Simulation summary

With PBE+D3(BJ), we obtain for InGaSSe (P-3m1) (+3.6% biaxial strain in the (0001) plane, other dimensions held) an average nearest-neighbor distance of 2.549 angstrom, a smallest first-neighbour distance of indium of 2.640 angstrom and a longest In bond length in the first coordination shell of 2.640 angstrom.